DFT results

With rev-vdW-DF2, we obtain for the reaction Rh(EtCp)(CO)2* + O* → Rh(CO)2* + cyclo[C(CH2CH3)(O)CHCHCHCH]* on Rh(111) (remark: the saddle is only one stage's, and another may be higher; DFT didn't follow the whole path) a Rh-C distance in the transition state (breaking bond) of 2.84 Å, a C-O distance in the transition state (forming bond) of 1.45 Å, a magnitude of the transition state's imaginary frequency (rigid slab) of 59 cm-1, a net Bader charge on the adsorbate in the transition state of -1.04 e and a zero-point correction to the forward barrier of -0.06 eV.